[ωB97M-V/SMD//B3LYP-D4 with no outer waters] neutral complex [Au(C2H4NO2)(H2O)] in water, linear, singlet, ligand bound by 1 amine N; ligand, in any protonation state: glycinate: Wiberg index of the gold–amine nitrogen bond = 0.47, Au–O(water) Wiberg bond order = 0.28
[ωB97M-V/SMD//B3LYP-D4 with no outer waters] [Au(C2H7NO)(H2O)]⁺ in aqueous solution, linear, singlet, ligand bound by 1 amine N, protonated at alcohol O; ligand, in any protonation state: ethanolamine: Wiberg index of the gold–amine nitrogen bond = 0.47, Au–O(water) Wiberg bond order = 0.28